TaCr2Mn (F-43m) (-1.2% biaxial strain in the (111) plane) was studied in DFT (PBEsol), where its wavenumber of the lowest-lying optical phonon at the Brillouin zone centre (negative if imaginary) equals 224.0 cm^-1.

Nb<sub>4</sub>N<sub>4</sub>S<sub>3</sub>O (P1, triclinic) was studied in DFT (PBEsol), where its E<sub>form</sub> equals -1.1 eV atom⁻¹.

NaH<sub>3</sub>N<sub>3</sub>C<sub>3</sub>O<sub>3</sub>Cl (R3m, rhombohedral) ((0001) biaxial strain, ε = -2.25%) was studied in DFT (r2SCAN), where its strain energy equals 2.820 meV/atom and its average in-plane stress (σ<sub>xx</sub> + σ<sub>yy</sub>)/2 (tensile > 0) equals -1.515 GPa.

TaWMo<sub>2</sub>N<sub>4</sub> (P-3m1, trigonal) (at p = 6 GPa) was studied in r2SCAN-L, where its cell volume per atom equals 10 Å³ per atom.

Within hybrid DFT (HSE06), ordered MgMnSn<sub>0.25</sub>Si<sub>0.5</sub>Ge<sub>0.25</sub> (I4mm, tetragonal) is found to have a calculated band gap of 0.0 eV.

Within DFT (PBEsol), Ga<sub>5</sub>AlN<sub>5</sub>As (P3m1, trigonal) is found to have a VRH shear modulus G of 69.83 GPa, an E<sub>Hill</sub> of 180.9 GPa, an elastic tensor component C<sub>11</sub> of 243.5 GPa, an elastic tensor component C<sub>12</sub> of 94.38 GPa, an elastic tensor component C<sub>13</sub> of 91.20 GPa and an elastic tensor component C<sub>33</sub> of 289.4 GPa.

BaRaCaSO<sub>6</sub> (F-43m, cubic) was studied in PET-MAD-S 1.6 (machine-learned potential) (remark: without LO-TO splitting), where its maximum zone-center phonon frequency (no LO-TO splitting) equals 694 cm^-1.

Within DFT (r2SCAN), Ru<sub>3</sub>Pt<sub>2</sub>Ni (P4/mmm, tetragonal) ((100) biaxial strain, ε = -0.75%) is found to have a c lattice constant of 11.21 Å, a theoretical density of 15.45 g cm⁻³, a nearest-neighbor distance averaged over all atoms of 2.595 Å, a shortest bond length from Pt to its first coordination sphere of 2.666 Å, a longest Pt–X distance (X = first-shell neighbor) of 2.746 Å and a perpendicular strain ε<sub>⊥</sub> along the (100) normal of 0.648 %.

Within hybrid DFT (HSE06), ordered Mg<sub>0.75</sub>Zn<sub>0.25</sub>Se (Amm2, orthorhombic) ((010) biaxial strain, ε = -1%) is found to have a calculated minimum direct band gap of 3.215 eV.

Within PET-OMat-S (machine-learned potential), HfTiNiW<sub>3</sub> (R3m, rhombohedral) is found to have an incompressibility of 197 GPa.

TiGeO4 (I-4m2) (-1% biaxial strain in the (001) plane) was studied in HLE17, where its calculated minimum direct band gap equals 2.576 eV.

ZrRuNiGa (F-43m, cubic) was studied in DFT (r2SCAN), where its E<sub>form</sub> equals -0.5 eV atom⁻¹.